compound, space group, functional, density-of-states mass of conduction electrons [m₀], effective DOS Nc (T = 300 K) [cm⁻³], spacing of the two lowest CBs [eV], hole effective mass mp* [m₀], hole DOS effective mass [m₀], hole effective density of states (Nv) at 300 K [cm⁻³]
As2Ca5OS, Cmc21, r2SCAN, 0.58, 1.1e+19, 0.24, 0.45, 1.7, 5.7e+19